Computed values

Al<sub>3</sub>Mn<sub>4</sub> (I4/mmm, #139) | PBEsol | formation energy from the elements: -0.23 eV atom⁻¹
Y<sub>8</sub>SiAs<sub>4</sub>S<sub>3</sub> (R-3m, #166), bismuth dopant on an arsenic site (Bi<sub>As</sub>) (site 1 of 2), 1 in every 8 substituted | SG4 | density of electronic states g(E) within roughly 0.4 eV on either side of the Fermi level: 0.253 states/eV per atom
double perovskite IrZnLa<sub>2</sub>O<sub>6</sub> | HSE06 | calculated band gap: 1.40 eV
Hf<sub>2</sub>Ge (I4/mcm, #140), rhenium dopant on a hafnium site (Re<sub>Hf</sub>), 1 in every 16 substituted | PET-OMat-S (machine-learned potential) | substitution energy E<sub>sub</sub>: 1.56 eV
Sr2ZnSb2 (Cmc21), (100) surface, 9.2 Å film | r²SCAN | ⟨d<sub>NN</sub>⟩: 2.871 angstrom | slab thickness d between the centres of the outermost atoms: 7.474 angstrom | separation of the closest pair of atoms: 2.620 angstrom
Sn<sub>2</sub>Cd<sub>2</sub>PbTe<sub>5</sub> (Cm, #8) | r²SCAN | density of electronic states g(E) within roughly 0.4 eV on either side of the Fermi level: 0.162 states/eV per atom
HfSi2, (0001) film, about 11 Å thick, with V for the outermost Hf | HSE06 | magnetic moment: 0.25 μ_B/atom
BiIn<sub>5</sub> (R32, #155) | HSE06 | density of electronic states g(E) within roughly 0.4 eV on either side of the Fermi level: 0.409 states/eV per atom
PbTe2 (Pa-3), (001) surface, 11.4 Å film | LDA | CBM depth below vacuum: 4.07 eV
GaBa<sub>4</sub>O(110) (Pmn2<sub>1</sub>, #31), 12.4 Å slab | LDA (remark: doubtful: it includes the strain energy of another functional's geometry) | surface formation energy: 0.45 J/m²
β-Mg<sub>2</sub>SiO<sub>4</sub>, bismuth dopant on a silicon site (Bi<sub>Si</sub>), 1 in every 4 substituted | WC (remark: doubtful: it includes the strain energy of another functional's geometry) | substitution energy E<sub>sub</sub>: 7.27 eV
NiFe<sub>2</sub>(001) (Cmcm, #63), 3.4 Å slab | PBEsol | surface formation energy: 2.62 J/m²
YAlSi (I41md), (110) surface, 5.7 Å film | SOGGA | calculated band gap: 0.00 eV
DyNaSe<sub>2</sub> (R-3m, #166) | HISS (remark: doubtful: the run may have ended in a false, metastable or unconverged electronic or spin state) | calculated band gap: 0.00 eV
GaAlCs<sub>2</sub>C<sub>4</sub>O<sub>12</sub> (P-1, #2) | OFR2 (remark: doubtful) | harmonic average of the effective mass of holes over crystal directions: 5.052 m0
CuPd<sub>6</sub>Pt (P4/mmm, #123), neutral copper on the platinum site (Cu<sub>Pt</sub>), supercell size: 32 atoms | PBEsol | density of electronic states g(E) within roughly 0.4 eV on either side of the Fermi level: 1.382 states/eV per atom
LuSbI<sub>6</sub> (C2, #5) | rVV10 | lowest q = 0 optical phonon frequency ν<sub>opt</sub> (minus sign if imaginary): 35.50 cm-1
InPt<sub>6</sub>Sc (P4/mmm, #123) | r²SCAN | density of electronic states g(E) within roughly 0.4 eV on either side of the Fermi level: 0.586 states/eV per atom
Pt<sub>3</sub>Ni<sub>3</sub>CoFe (C2/m, #12) | HISS (remark: doubtful: the cell and its end members may not have kept one structure) | energy relative to the composition-weighted average of FeCoPt<sub>6</sub> and FeCoNi<sub>6</sub> in their Fm-3m forms: -216.0 meV/atom
Al<sub>5</sub>Co<sub>4</sub>Nb(110) (P4/mmm, #123), 6.0 Å slab | HSE06 | workfunction: 4.53 eV
RuIr<sub>5</sub>Ta<sub>2</sub>Si<sub>4</sub> (I4/mmm, #139) | MACE-MPA-0 (machine-learned potential) | compression modulus: 314 GPa
MoTiHf<sub>2</sub>Si<sub>2</sub> (P2<sub>1</sub>/m, #11) | PBEsol | lowest q = 0 optical phonon frequency ν<sub>opt</sub> (minus sign if imaginary): 95.37 cm-1
Nb<sub>2</sub>TaO<sub>6</sub>(001) (P4<sub>2</sub>/mnm, #136), 17.5 Å slab | SG4 | density of electronic states g(E) within roughly 0.2 eV on either side of the Fermi level: 0.346 states/eV per atom
Ga<sub>6</sub>RhIr<sub>2</sub> (P-3m1, #164) | HSE06 | density of electronic states g(E) within roughly 0.4 eV on either side of the Fermi level: 0.357 states/eV per atom